Relaxed structures from a DFT study of the aqueous equilibrium [Ru(C5H7O2)(H2O)4]⁺ ⇌ [Ru(C5H7O2)(OH)(H2O)3] + H⁺; ligand, in any protonation state: acetylacetonate

They can include metastable forms and fragments. Learned potentials proposed many of the starting structures.

A dissolved species (5 C, 14 H, 6 O and 1 Ru atoms, singlet), relaxed in B3LYP-D4 in a continuum of water:
26
pbc="F F F"
Ru 0.85 -0.406 -1.092
C -0.181 2.892 1.475
C -0.151 1.501 0.893
O 0.643 1.344 -0.104
C -0.966 0.496 1.455
C -1.085 -0.852 1.06
C -2.028 -1.764 1.807
O -0.45 -1.404 0.09
H 0.832 3.184 1.798
H -0.492 3.611 0.699
H -0.866 2.971 2.329
H -1.581 0.8 2.302
H -2.786 -2.163 1.112
H -1.471 -2.626 2.209
H -2.537 -1.249 2.632
O 2.513 -1.029 -0.039
O 1.184 -2.268 -2.196
O -0.883 0.244 -2.311
O 2.274 0.589 -2.432
H -1.668 -0.301 -2.137
H 2.296 -1.117 0.901
H 3.179 0.434 -2.111
H 0.441 -2.891 -2.131
H -1.153 1.146 -2.068
H 2.177 1.556 -2.43
H 1.911 -2.697 -1.711

A dissolved species (5 C, 14 H, 6 O and 1 Ru atoms, singlet), relaxed in B3LYP-D4 in a continuum of water:
26
pbc="F F F"
Ru 0.856 -0.402 -1.039
C -0.168 2.962 1.449
C -0.155 1.56 0.891
O 0.65 1.373 -0.092
C -0.996 0.58 1.457
C -1.133 -0.772 1.082
C -2.105 -1.654 1.827
O -0.492 -1.349 0.131
H 0.845 3.237 1.787
H -0.448 3.674 0.655
H -0.867 3.069 2.288
H -1.618 0.91 2.289
H -2.627 -1.114 2.627
H -2.849 -2.062 1.123
H -1.568 -2.512 2.264
O 2.475 -1.007 0.091
O 1.187 -2.284 -2.11
O -0.836 0.224 -2.329
O 2.323 0.584 -2.341
H -1.655 -0.232 -2.075
H 2.237 -1.017 1.029
H 2.453 0.133 -3.191
H 0.43 -2.891 -2.071
H -1.032 1.167 -2.203
H 3.198 0.563 -1.916
H 1.897 -2.739 -1.623

A dissolved species (5 C, 14 H, 6 O and 1 Ru atoms, singlet), relaxed in B3LYP-D4 in a continuum of water:
26
pbc="F F F"
Ru 0.91 0.613 -0.813
C 0.45 -2.069 2.526
C 0.094 -1.173 1.367
O 1.094 -0.643 0.761
C -1.262 -0.976 1.033
C -1.796 -0.178 0.001
C -3.292 -0.101 -0.18
O -1.11 0.521 -0.83
H 1.018 -1.496 3.278
H -0.438 -2.503 3.005
H 1.106 -2.885 2.179
H -1.987 -1.504 1.651
H -3.831 -0.719 0.55
H -3.625 0.945 -0.08
H -3.561 -0.43 -1.198
O 0.729 2.262 0.659
O 1.138 -0.876 -2.225
O 3.1 0.736 -0.838
O 0.76 1.976 -2.526
H -0.185 2.588 0.712
H 0.769 1.447 -3.342
H 0.589 -1.638 -1.991
H 3.438 0.02 -1.404
H 1.515 2.58 -2.615
H 3.446 1.55 -1.237
H 0.929 1.95 1.557

A dissolved species with 12 outer waters (5 C, 38 H, 18 O and 1 Ru atoms, singlet), relaxed in B3LYP-D4 in a continuum of water:
62
pbc="F F F"
Ru 0.297 0.461 0.561
C -1.141 4.15 2.297
C -1.063 2.686 1.948
O -0.143 2.373 1.111
C -1.981 1.785 2.525
C -2.11 0.405 2.292
C -3.203 -0.362 2.989
O -1.359 -0.295 1.51
H -0.18 4.477 2.726
H -1.301 4.74 1.379
H -1.947 4.367 3.008
H -2.701 2.218 3.219
H -3.9 0.3 3.517
H -3.758 -0.97 2.257
H -2.757 -1.061 3.716
O 1.373 0.229 2.363
O 0.894 -1.553 -0.051
O -0.756 0.675 -1.343
O 2.079 1.275 -0.426
H -1.625 0.202 -1.29
H 0.831 0.551 3.098
H 2.538 0.566 -0.934
H 0.184 -2.084 -0.509
H -0.936 1.637 -1.505
H 2.706 1.537 0.299
H 1.175 -2.056 0.751
O -0.296 -2.85 -4.006
H 0.086 -1.945 -3.884
H 0.45 -3.402 -4.286
O 2.834 -0.957 -1.792
H 3.644 -1.486 -1.83
H 2.231 -1.389 -1.135
O 3.448 1.687 1.848
H 2.653 1.146 2.18
H 3.329 2.577 2.212
O 1.617 -2.321 2.441
H 1.589 -1.3 2.524
H 2.501 -2.612 2.706
O -1.53 -4.913 0.395
H -0.856 -5.6 0.51
H -1.351 -4.25 1.113
O -0.997 -2.906 -1.365
H -1.167 -3.765 -0.91
H -0.751 -3.073 -2.306
O 0.714 -0.349 -3.454
H 0.151 0.013 -2.727
H 1.55 -0.596 -2.998
O -1.068 -2.987 2.27
H -1.276 -2.086 1.935
H -0.104 -2.933 2.444
O 1.772 3.298 -2.364
H 1.735 2.831 -3.231
H 1.946 2.594 -1.7
O -0.818 3.38 -1.464
H -0.602 3.295 -0.514
H 0.074 3.458 -1.885
O 1.468 1.937 -4.766
H 1.202 1.071 -4.365
H 2.289 1.751 -5.245
O -2.839 -0.982 -0.839
H -2.564 -0.848 0.089
H -2.277 -1.747 -1.115
